compound & symmetry & case & theory & remark & result \\
\hline
monoclinic InAlPBi & Cm & - & r2SCAN+rVV10 & - & incompressibility 56 GPa \\
TiGeSi & C2/c & (001) surface, 4.4 Å film & PBE & - & electronic density of states near the Fermi level (within about 0.2 eV) 0.721 states/eV per atom \\
W2SSeTe2 & P3m1, trigonal & As_S, site fraction 1/4 & HSE06 & doubtful & total spin magnetic moment of the cell 0.500 μ_B; largest atomic spin magnetic moment 0.106 μ_B \\
c-Si (001) surface & - & 12.2 Å film, hydrogen-capped & PBE & - & VBM depth below vacuum 5.0 eV \\